DFT results

* gas-phase ligand exchange Nb((CH3)3CN)(N(CH3)2)3 + AlCl3 → Nb((CH3)3CN)(N(CH3)2)2Cl + Al(N(CH3)2)Cl2: r²SCAN-D4//ωB97X-D3(BJ) (remark: not checked against measurements) Δ$_r$H(298 K) -49.4 kJ/mol
* gas-phase oxidative addition CoCp(CO) + CH3CH2I → Co(C2H5)CpI(CO): PW6B95-D3(BJ)//ωB97X-D3(BJ) (remark: the same calculation in ωB97M-V missed its lab check on transition metals' reaction enthalpies) Δ$_r$H(298 K) -68.2 kJ/mol
* gas-phase reaction SiCl2(CH3)2 → SiCl2(CH2)(CH3) + H: r²SCAN+rVV10//PBE0-D3(BJ) (remark: not checked against measurements) Δ$_r$H(298 K) 409.2 kJ/mol
* gas-phase reaction BH2OCH(CH2N(CH3)2)(CH3) → CH3CHCHN(CH3)CH3 + BH2OH: optB88-vdW//PBE0-D3(BJ) (remark: not checked against measurements) Δ$_r$H(298 K) 74.3 kJ/mol
* gas-phase reaction TaCl4 → TaCl3 + Cl: r²SCAN+rVV10//PBE0-D3(BJ) (remark: a ground state's spin is unsure) Δ$_r$H(298 K) 433.7 kJ/mol
* gas-phase reaction AlH2F → AlF + H2: RPBE//PBE0-D3(BJ) (remark: not checked against measurements) Δ$_r$H(298 K) 42.8 kJ/mol
* gas-phase reaction TaO(OiPr)3 → TaO(OH)(OiPr)2 + propene: r²SCAN-D4//PBE0-D3(BJ) (remark: not checked against measurements) ΔH$_{rxn}$ at 298 K 75.7 kJ/mol
* gas-phase reaction Ir(cod)Cp → Ir(cyclo[CH2CH2CHCHCH2CHCHCH])Cp + H, cod: 1,5-cyclooctadiene: optB88-vdW//PBE0-D3(BJ) (remark: not checked against measurements) Δ$_r$H(298 K) 367.6 kJ/mol
* RuOF$_4$ + BH$_3$ → RuH(BH$_2$O)F$_4$ (addition, gas phase): PW6B95-D3(BJ)//ωB97X-D3(BJ) (ωB97X-V for some structures) (remark: not checked against measurements; spin-contaminated; a species has a lower, rearranged form) Δ$_r$H(298 K) -163.9 kJ/mol
* gas-phase reaction CH2CCO → CH2C + CO: r²SCAN+rVV10//PBE0-D3(BJ) (remark: not checked against measurements) Δ$_r$H(298 K) 234.6 kJ/mol
* the gas-phase reaction C6H5NH2 + cyclo[CH2SiH2CH2SiH2] → C6H5NHSiH2CH2SiH2CH3, second reactant: a molecular model of a carbosilane ring of two Si; surface modeled: a low-k organosilicate: r²SCAN-D4//ωB97X-D3(BJ) (remark: not checked against measurements) Δ$_r$H(298 K) -141.2 kJ/mol
* the gas-phase reaction Ca(NMe2)2 → CaH(NMe2) + MeN=CH2: CCSD(T)//PBE0-D3(BJ) (remark: not checked against measurements) ΔH$_{rxn}$ at 298 K 158.0 kJ/mol